Calculated properties

V4FeGe3 (space group I4/mcm) / DFT-r2SCAN / heat of formation: -0.35 eV per atom
rhombohedral Ti₂SnC (space group R3̄m, #166) / DFT-r2SCAN / heat of formation: -0.75 eV per atom
orthorhombic SrGe (space group Pnma, #62) / DFT-r2SCAN / heat of formation: -0.71 eV per atom
rhombohedral RhPuF₆ (space group R3̄, #148) / DFT-r2SCAN / heat of formation: -2.92 eV per atom